formula, space group, system, method, remark, result, observed
orthorhombic ScBiAs2O8, #30, -, HISS, -, "hole effective mass mh* harmonically averaged over directions 0.847 m₀; energy of mixing ΔE_mix (reference states: BiAsO4 and ScAsO4, both in space group Pbcn) 27.70 meV per atom", -
Y3LiAl2, P4/mmm, on the lattice of Sc3LiAl2, r2SCAN, without LO-TO splitting, highest Γ-point phonon frequency 393 cm^-1, -
trigonal Zn2Hg2SeTe3, #156, -2.4% isotropic strain within the (10-10) plane, HSE06, -, volume 29.9 Å³ per atom, -
orthorhombic vanadium trioxide (V2O3), #71, -, r2SCAN, -, density ρ 5.112 g/cc; mean nearest-neighbor separation 1.927 angstrom; a 3.092 angstrom; b-axis length 3.766 angstrom; lattice constant c 8.362 angstrom; mean bond length between the V site and its 6 nearest neighbours 1.993 angstrom, "V2O3 (karelianite, R-3c): density 5.021 g/cm³ (X-ray density from cell volume, diffraction)"
tetragonal Zr2Cu2Ag2InAl, #115, lattice parameters set to Zr2Pd2Ag2InAl values, r2SCAN, -, electronic DOS in a window of about ±0.2 eV centered on the Fermi energy 0.346 states/eV per atom, -
anatase hafnium dioxide, -, -, PET-OMAD-S (machine-learned potential), -, lowest ω_opt(Γ) (< 0 if imaginary) 107.7 cm^-1, -
rhombohedral Cs4BeAs2, #166, -, DD-RSH-CAM, -, computed bandgap 2.09 eV, -
tetragonal La6Sn3O2, #139, -, PBEsol, -, electronic DOS in a window of about ±0.4 eV centered on the Fermi energy 0.574 states/eV per atom; Voigt–Reuss–Hill shear modulus 30.33 GPa; isotropic Young's modulus in the Voigt–Reuss–Hill (VRH) scheme 78.52 GPa; elastic stiffness coefficient c11 98.64 GPa; elastic stiffness coefficient c12 51.41 GPa; elastic stiffness coefficient c13 38.81 GPa, -
monoclinic K2GaBiO4, #10, -, MACE-MPA-0 (machine-learned potential), without LO-TO splitting, highest Γ-point phonon frequency 474 cm^-1, -
alpha-AgGaO2, R-3m, "-3% biaxial strain in the (0001) plane, other dimensions held", vdW-DF-C09, -, "strain energy 24.18 meV per atom; average in-plane normal stress (+ tensile, − compressive) -11.44 GPa", -
monoclinic lanthanum disulfide, -, -, r2SCAN, -, lowest ω_opt(Γ) (< 0 if imaginary) 67.82 cm^-1; mean κ_lat (T = 300 K) 3.109 W/(m K); average κL at 300 K (isotopically pure) 3.119 W/(m K), -
cubic TiNbAl4, #216, -, SCAN, -, volume 15.7 Å³ per atom, -